DFT results

When the etch step (*N)2(*NH)Zr(NH2) + HCl(g) → (*N)2(*NH)ZrCl + NH3(g) (HCl replacing NH2; Zr in place of the reacting Si atom; the site also has a dative bond to *NH) on β-Si3N4(0001) surface with 6.0 NH2 groups and 6.0 NH groups per nm² (1.50 nm² cell) is calculated with r²SCAN+rVV10, the E_HOMO (slab, before reaction, vs. vacuum) is -4.28 eV, the E_LUMO (slab, before reaction, vs. vacuum) is -0.63 eV, the highest occupied orbital energy ε_HOMO of the slab relative to E_vac (post-step, any volatile product removed) is -4.78 eV and the position of the slab's lowest empty electronic level after the step and loss of any gaseous product (vacuum level set to zero) is -1.05 eV.
We ran r²SCAN+rVV10 on the etch step (*Si)2(*SiCl)Si• + CF3I(g) → (*Si)2(*SiCl)SiI + CF3(g) (the dangling bond taking I from CF3I) on Si(100)-(2×1), with one Cl on each dimer atom (1.18 nm² cell) (remark: its k-points omit Γ, so the gap may be too wide) and found that its E_HOMO (slab, before reaction, vs. vacuum) is -6.04 eV, its E_LUMO (slab, before reaction, vs. vacuum) is -4.92 eV, its highest occupied orbital energy ε_HOMO of the slab relative to E_vac (post-step, any volatile product removed) is -6.11 eV and its position of the slab's lowest empty electronic level after the step and loss of any gaseous product (vacuum level set to zero) is -4.61 eV.
We ran HSE06//r²SCAN+rVV10 on α-quartz SiO2(0001) with an initial geminal silanol density of 9.7 OH nm⁻², following HF adsorption at 1.4 nm⁻² (1.44 nm² cell) and found that its valence band edge of the slab, referenced to the vacuum level is -8.89 eV and its CBM of the slab vs. vacuum is -1.33 eV.
When fluorinated HfO2(001) (monoclinic), 7.6 bridging F nm⁻², after adsorption of 1.9 HF nm⁻² (1.05 nm² cell) is calculated with HSE06//r²SCAN+rVV10 (remark: the starting surface has a lower form), the valence band edge of the slab, referenced to the vacuum level is -9.06 eV and the CBM of the slab vs. vacuum is -3.17 eV.